First-principles data

GeTe(001) surface (#83), slab thickness = 9.9 Å; PET-MAD-S 1.6 (machine-learned potential); surface formation energy: 0.4 J/m²